Computed values

Crystal	Case	Theory	Remark	Result
amorphous SiO$_{2}$ with 4.1 OH/nm²	reaction O-H* + O-ZrCl3* → (O)2ZrCl2* + HCl (later ligand exchange; following O-H* + ZrCl4 → O-ZrCl3* + HCl; the grafted Zr is bonded to one O and one OH of the surface), 1.45 nm² cell	transition-state theory on ωB97M-V//r2SCAN+rVV10	r2SCAN+rVV10 missed its lab check on barriers; a higher saddle may lie on the way; one patch of a glass that a learned potential made; the products lie above the transition state; the saddle may be that of another motion	log₁₀ of the first-order rate constant for barrier crossing at 100 °C, in s⁻¹ 6.4; log₁₀ of the first-order rate constant for barrier crossing at 200 °C, in s⁻¹ 7.7; log₁₀ of the first-order rate constant for barrier crossing at 300 °C, in s⁻¹ 8.6; log₁₀ of the first-order rate constant for barrier crossing at 400 °C, in s⁻¹ 9.2
otherwise H-covered silicon(001)-2×1, strained by −3.0% in-plane	reaction Cl* + H* → HCl(g) (recombinative desorption) with one atom from each of two neighbouring top atoms that aren't dimerised (SiH-Cl and SiH-H), 2.22 nm² cell	transition-state theory on ωB97M-V//r2SCAN+rVV10	r2SCAN+rVV10 missed its lab check on barriers; a lower path may exist	log₁₀ of the first-order rate constant for barrier crossing at 400 °C, in s⁻¹ -3.7; log₁₀ of the first-order rate constant for barrier crossing at 600 °C, in s⁻¹ 0.2; log₁₀ of the first-order rate constant for barrier crossing at 800 °C, in s⁻¹ 2.6; log₁₀ of the first-order rate constant for barrier crossing at 1000 °C, in s⁻¹ 4.2
Cu(111) with 4.6 Cl/nm² on the terrace	etch step *CuCl + *Cl → CuCl2(g) (the Cu is an adatom, and takes Cl from the terrace), 0.88 nm² cell	transition-state theory on RPBE//r2SCAN+rVV10	not checked against measurements; the products lie above the transition state	log10 of the barrier-crossing rate constant in s⁻¹ at 25 °C 10.5; log10 of the barrier-crossing rate constant in s⁻¹ at 250 °C 11.5; log10 of the barrier-crossing rate constant in s⁻¹ at 600 °C 12.0
clean (001) surface of silicon with 2×1 periodicity	reaction SiH4(g) → SiH3* + H* (dissociative adsorption; SiH3 goes to the Ge atom and H to the Si atom) at neighbouring atoms of two dimers in one row (bare Si and bare Ge), 2.36 nm² cell	transition-state theory on rev-vdW-DF2//r2SCAN+rVV10	r2SCAN+rVV10 missed its lab check on barriers; a state with two lone dangling bonds may have a lower, spin-polarized form	log10 k$_{ads}$→TS (k in s⁻¹) at 800 °C 10.0